Calculated properties

| Formula | System | Theory | Remark | Large-signal permittivity along b over ±1 MV/cm | Field-induced polarization at 1 MV/cm along the b axis, for the stiffer field polarity [μC/cm²] | Energy-storage density W at E = 1 MV/cm (E ∥ b, stiffer polarity) [J/cm³] | ΔP_b from 0 to 1 MV/cm (E ∥ b, softer sense) [μC/cm²] | Energy storage density at 1 MV/cm along b, in the softer direction [J/cm³] |
|---|---|---|---|---|---|---|---|---|
| perovskite-phase BaTiO3 with Sr occupying 2 of the Ba sites and Zr occupying 2 of the Ti sites in 8 formula units | single SQS supercell, relaxed to zero stress, Cm symmetry, pseudocubic lattice with a ≤ b ≤ c, monodomain at 0 K, strain clamped | LDA | the same calculation in r2SCAN+rVV10 missed its lab check; seems to include a switch that may be irreversible; the cell is polar, so this may be a frozen ferroelectric's response; its symmetry isn't settled | 181 | 5.53 | 2.64 | 26.32 | 6.40 |